First-principles data

At the r2SCAN ΔSCF on HSE06 geometries level, a Si atom (bonded to 2 O at 1.62 to 1.65 Å and 2 Si at 2.31 to 2.32 Å; bonded to the added O; 2.5 Å into the Si from the interface) at a regular Si-Si bond with added O (charge 0; 1.5 Å into the Si from the interface) in a stack of Si(001)–SiO2 interface model 3 (remark: atoms' shifts narrowly missed their lab check; one small model of the interface; the frozen core made Si's shifts 12% too large in test molecules) shows a Si 2p core-level shift relative to the mean binding energy inside defect-free Si of 1.51 eV.